Calculations on an O atom (bonded to 2 In and 2 Zn at 2.02 to 2.20 Å) in a-InGaZnO4 at a low density of 4.75 g/cm³ (defect-free, quenched sample 7) with HSE06 on r2SCAN geometries (remark: such values missed their lab check; a learned potential made the glass) yield a ¹⁷O quadrupolar coupling constant C_Q of 2.21 MHz.